Simulation summary

## FeRuRh$_4$ (Pmmm)
r²SCAN results
formation energy: -0.01 eV/atom

## Ta$_3$W (P2/m)
r²SCAN results
formation energy: -0.04 eV/atom

## SrCo$_3$Pd$_4$O$_{12}$ (Im$\bar{3}$)
r2SCAN+U results
formation energy: -1.07 eV/atom

## ordered Ti$_2$Ga$_{0.5}$Al$_{0.5}$ (P4/mmm)
r²SCAN results
formation energy: -0.34 eV/atom